Calculated properties

Q: What does r2SCAN meta-GGA give for Sn segregated at the Σ7 (321)[-111] symmetric tilt grain boundary in fcc Ir (one segregated atom for every 0.83 nm² of boundary) (remark: not checked against measurements)?
A: The free-surface segregation energy from a substitutional site in bulk Ir (negative if bound) (solute left where the cleavage finds it) is -2.47 eV.